Simulation summary

We ran SevenNet-l3i5 (machine-learned potential) on As1 Cu1 Se1 Sn1 (space group R3m) (in the unit cell of CuGeAsSe) (remark: without LO-TO splitting) and found that its ω_max(Γ) is 247 cm^-1. When CMo2 (space group P-3m1) (-1.5% biaxial strain in the (10-10) plane) is calculated with HSE06, the average volume per atom is 12.0 Å³/atom. We ran r2SCAN on Sc5GaN6 (space group P2/m) and found that its electron band mass is 0.28 m_e. We ran PET-OMat-S+D3(BJ) (machine-learned potential) on Ag2 Ge1 Hg1 Te4 (space group I-42m) (under biaxial strain of +1.5% in the (100) plane) and found that its total energy per atom referenced to zero strain is 1.479 meV atom⁻¹ and its average in-plane stress (σ_xx + σ_yy)/2 (tensile > 0) is 0.491 GPa. We ran PBEsol on B1 O4 Ta1 (space group F-43m) and found that its calculated VBM–CBM gap is 4.99 eV. We ran r2SCAN on Bi1 Gd1 Y1 (space group I4/mmm) and found that its N(E) within ~0.4 eV of E_F is 0.679 states/eV per atom, its spin polarization near the Fermi level is 0.11 %, its highest Gamma-point phonon wavenumber of the calculated cell is 151.9 cm^-1 and its highest spin moment of any atom is 7.760 μB. We ran PBE0+SOC on Ca4 H1 I1 N2 (space group R-3m) and found that its lowest zone-centre optic mode frequency (negative when imaginary) is 61.83 cm^-1. When Hf1 S2 (space group Pca2_1) is calculated with HSE06, the calculated VBM–CBM gap is 1.99 eV. Experiment gives Hf1 S2 (hexagonal) a band gap of 2.0 eV (indirect). We ran PET-OMat-S (machine-learned potential) on As1 Mg2 P1 Sr1 (space group P3m1) and found that its formation energy per atom is -0.96 eV atom⁻¹. We ran HSE06 on InGa2N2As (space group Imm2) (+1.5% biaxial strain in the (001) plane, other dimensions held) and found that its N(E) within ~0.2 eV of E_F is 0.075 states/eV per atom, its total energy per atom referenced to zero strain is 5.978 meV atom⁻¹ and its average in-plane stress (σ_xx + σ_yy)/2 (tensile > 0) is 3.878 GPa. When B19′ NiTi (shear strain of +2.4% between the [100] and [010] directions) is calculated with PBEsol (remark: doubtful: it relaxed to a cell whose proportions differ from the given one's by over 8%), the lowest zone-centre optic mode frequency (negative when imaginary) is 155.0 cm^-1. When IrGe2 (space group Fm-3m) is calculated with HSE06, the N(E) within ~0.2 eV of E_F is 0.368 states/eV per atom, the average Fermi velocity is 8.253 10⁵ m/s, the G_VRH is 21.56 GPa, the polycrystalline Young's modulus (Hill) is 61.92 GPa, the elastic modulus C11 is 188.0 GPa and the elastic modulus C12 is 148.3 GPa.